| Crystal | Symmetry | Case | Functional | Remark | Result |
|---|---|---|---|---|---|
| baddeleyite-type hafnia | - | Ti dopant on a Hf site neighboring the N interstitial, charge +1, atom: N with 2 O at 1.44 to 1.48 Å, 1 Ti at 2.01 Å and 2 Hf at 2.64 to 2.94 Å, part of the defect | r2SCAN ΔSCF | such values missed their lab check | N 1s binding energy minus that of nitrogen substituting for oxygen in charge state -1 5.68 eV; initial-state term of ΔE_B(N 1s) (reference: N on the O site, defect charge -1) 5.33 eV; final-state contribution to the N 1s core-level shift relative to N on the O site in charge state -1 0.35 eV |
| pristine palladium (111) substrate | - | N atom (bonded to 2 H and C) of intact adsorbed aniline, adsorption density 0.95 nm⁻² | RPBE ΔSCF on r2SCAN+rVV10 geometries | not checked against measurements | core-level N 1s binding-energy shift (relative to N bonded to 2 H and C in gaseous aniline, after adding the adsorbate-free surface's work function) -1.05 eV |
| Si(100)(2×1) with 0.5 ML OH and 0.5 ML H paired on each dimer, with OH confined to one side of the row | - | N atom (bonded to 2 C and Al; accepting an H bond from O) of intact adsorbed Al(NMe2)3, adsorption density 0.85 nm⁻² | r2SCAN ΔSCF on r2SCAN+rVV10 geometries | not checked against measurements; the surface is metastable, as it has a lower form; at best metastable, as a reacted form is lower | N 1s CLS (reference: N bonded to 2 C and Al in gas-phase Al(N(CH3)2)3) -1.06 eV; initial-state part of the N 1s shift (relative to N bonded to 2 C and Al in gaseous Al(NMe2)3) 0.19 eV; final-state (screening) part of the N 1s shift (relative to N bonded to 2 C and Al in gaseous Al(NMe2)3) -1.25 eV |
| β-Si3N4(0001) (6.0 NH2/nm², 6.0 NH/nm²) | - | N atom (in C6H20N4Ta; bonded to 2 C and Ta; one of 3 alike) of the adsorbed product of the step N-Ta(NMe2)4* + NH3 → N-Ta(NH2)(NMe2)3* + HNMe2 (earlier: Ta(NMe2)5 binds at N-H and loses NMe2 as HNMe2), adsorption density 0.67 nm⁻² | r2SCAN ΔSCF on r2SCAN+rVV10 geometries | not checked against measurements; the product may have lower forms | nitrogen 1s core-level binding-energy shift relative to N bonded to 2 C and Ta in gaseous Ta[N(CH3)2]5, mean of 5 atoms of this kind -0.91 eV; initial-state component of the N 1s core-level shift (CLS) with respect to N bonded to 2 C and Ta in the free Ta(NMe2)5 molecule, averaged over the 5 such atoms -0.14 eV; ΔE_FS(N 1s) relative to N bonded to 2 C and Ta in gaseous Ta(NMe2)5, mean over 5 such atoms -0.77 eV |
| pristine copper (111) substrate | - | N atom (bonded to 2 C and Zr; N-C 1.45 Å, N-Zr 2.06 Å) of intact adsorbed Zr(NEtMe)4, adsorption density 0.67 nm⁻² | RPBE ΔSCF on r2SCAN+rVV10 geometries | not checked against measurements | core-level N 1s binding-energy shift (relative to N bonded to 2 C and Zr in gaseous Zr(NEtMe)4, after adding the adsorbate-free surface's work function) -0.09 eV |
| nitrided SiO2 on (001) silicon | - | N atom (bonded to 3 Si at 1.73 to 1.77 Å; 2.8 Å from the defect's centre; 0.3 Å into the amorphous SiO2 from the interface) at a regular Si-Si bond with added S (charge 0; 0.9 Å into the Si from the interface) in a stack | r2SCAN ΔSCF on HSE06 geometries | atoms' shifts narrowly missed their lab check; one small model of the interface | ΔBE (N 1s, same atom, with defect minus without) -0.12 eV |
| pristine iridium (111) substrate | - | N atom (in C8H24N4Ta; bonded to 2 C and Ta; one of 2 alike) of the adsorbed product of the step Ta(NMe2)5 → Ta(NMe2)4* + NMe2*, adsorption density 0.98 nm⁻² | r2SCAN ΔSCF on r2SCAN+rVV10 geometries | not checked against measurements; the product may have lower forms; a charge-transfer final state, so the main line may lie higher | core-level N 1s binding-energy shift (relative to N bonded to 2 C and Ta in gaseous Ta(NMe2)5, a mean over 5 such atoms, after adding the adsorbate-free surface's work function) 0.57 eV; final-state (screening) part of the N 1s shift (relative to N bonded to 2 C and Ta in gaseous Ta(NMe2)5, a mean over 5 such atoms, after adding the adsorbate-free surface's work function) -1.79 eV |
| SiO2(101) (α-cristobalite, single SiOH: 4.9 nm⁻²) | - | N atom (in C10H24N3O3W; bonded to C and W; one of 2 alike) of the adsorbed product of the step O-W(NtBu)2(NMe2)* + O3 → O-W(NtBu)2(NMeCH2-OOOH)* (earlier: W(NtBu)2(NMe2)2 binds at O-H and loses NMe2 as HNMe2), adsorption density 0.61 nm⁻² | PBEsol ΔSCF on r2SCAN+rVV10 geometries | not checked against measurements; the product may have lower forms | core-level N 1s binding-energy shift (relative to N bonded to C and W in gaseous W(NtBu)2(NMe2)2) 0.74 eV |
| Si3N4 film on the Si(001) substrate | - | N atom (bonded to 2 Si at 1.63 to 1.65 Å with an angle of 133°; 2.9 Å from the defect's centre; 0.3 Å into the amorphous Si3N4 from the interface) at interstitial H (charge +1; 2.2 Å into the Si from the interface) in a stack | HSE06 ΔSCF | atoms' shifts narrowly missed their lab check; one small model of the interface | ΔBE (N 1s, same atom, with defect minus without) 0.79 eV |
| bare Mo(110) | - | N atom (bonded to 2 C and W) of intact adsorbed W(NtBu)2(NMe2)2, coverage 0.65 per nm² | PBEsol ΔSCF on r2SCAN+rVV10 geometries | not checked against measurements; partly dissociated, with a bond stretched by over 18%; at best metastable, as a reacted form is lower | core-level N 1s binding-energy shift (relative to N bonded to 2 C and W in gaseous W(NtBu)2(NMe2)2, after adding the adsorbate-free surface's work function) -0.48 eV |
| Si3N4/GaN (polar faces) | - | N atom (bonded to 3 Si at 1.71 to 1.78 Å; 4.8 Å from the defect's centre; 5.3 Å into the amorphous Si3N4 from the interface at the N face (000-1) of GaN) at an N vacancy (charge 0; spin moment 1 μB; 5.1 Å into the amorphous Si3N4 from the interface at the Ga face (0001) of GaN) in a stack | PBEsol ΔSCF on HSE06 geometries | atoms' shifts narrowly missed their lab check; one small model of the interface; the mean of any spin-split line; includes a wider rearrangement of the stack; atoms move off their sites; a lower structure may be missing; includes this model's interface dipole | N 1s BE shift (reference: mean line position inside defect-free GaN) -0.18 eV |
| hydroxylated monoclinic ZrO2(-111), with 4.5 bridging OH per nm² | - | N atom (in C11H24HfN3; bonded to 2 C and Hf; N-C 1.44 to 1.45 Å, N-Hf 2.04 Å) of reacted HfCp(NMe2)3 (turned into C11H24HfN3 (with H from the slab, on O)), coverage 0.75 per nm² | HSE06 ΔSCF on r2SCAN+rVV10 geometries | not checked against measurements; other products may be lower | N 1s CLS referenced to N bonded to 2 C and Hf in free CpHf(NMe2)3, average of 3 like atoms -0.41 eV |
| h-BN | P63/mmc | O on N's site next to Si on B's site, at the measured lattice, charge -2, atom: N with 2 B at 1.42 to 1.43 Å and 1 Si at 1.79 Å, 1.6 Å from the defect | r2SCAN ΔSCF | such values missed their lab check | N 1s core-level shift (CLS) referenced to the ideal bulk crystal -2.06 eV; initial-state component of the nitrogen 1s XPS chemical shift, referenced to the defect-free host -1.83 eV; screening contribution to the N 1s binding-energy shift with respect to the pristine crystal -0.23 eV |
| pseudomorphic Al0.25Ga0.75N on GaN(0001) | - | N atom (bonded to 4 Ga at 1.93 to 1.97 Å; 3.2 Å from the defect's centre; 6.2 Å into the GaN from the interface at the N face (000-1) of GaN) at an N vacancy (charge +1; 6.2 Å into the GaN from the interface at the N face (000-1) of GaN) in a stack | r2SCAN ΔSCF on HSE06 geometries | atoms' shifts narrowly missed their lab check; one small model of the interface; the alloy is an ordered stand-in | ΔBE (N 1s, same atom, with defect minus without) 0.38 eV |
| hexagonal La2O3 | P-3m1 | Ge on La's site next to N on O's site, charge 0, on the O site with 4 La at 2.37 to 2.45 Å, atom: N with 1 Ge at 1.80 Å and 3 La at 2.49 to 2.67 Å, part of the defect | HSE06 ΔSCF on r2SCAN geometries | such values missed their lab check | N 1s binding energy minus that of nitrogen substituting for oxygen in charge state -1 1.25 eV |
| amorphous InGaZnO4 bearing 6.9 OH groups per square nanometer | - | N atom (in C4H13HfN2O; bonded to 2 C and Hf) of the adsorbed product of the step O-Hf(NMe2)3* + H2O → O-Hf(NMe2)2(OH)* + HNMe2 (earlier: Hf(NMe2)4 binds at O-H and loses NMe2 as HNMe2), adsorption density 0.86 nm⁻² | HSE06 ΔSCF on r2SCAN+rVV10 geometries | not checked against measurements; one small patch, and a learned potential made the glass; the surface is metastable, as it has a lower form; the product may have lower forms | N 1s XPS chemical shift vs. N bonded to 2 C and one Hf in gaseous tetrakis(dimethylamido)hafnium -0.39 eV |